Calculated properties

At the PBEsol level, ZnBeTeSe (Pmc2₁, no. 26) shows a cell volume per atom of 22.1 Å³ per atom. At the PBEsol level, ordered Ta₀.₅Nb₀.₅PtSi (Pmn2₁, no. 31) shows a cell volume per atom of 14.9 Å³ per atom. According to r²SCAN, W₂InScO₈ (P-3m1, no. 164) has a cell volume per atom of 18.0 Å³ per atom. At the PET-MAD-S 1.6 (machine-learned potential) level, ScYGe₂ (Pmc2₁, no. 26) shows a cell volume per atom of 21.0 Å³ per atom.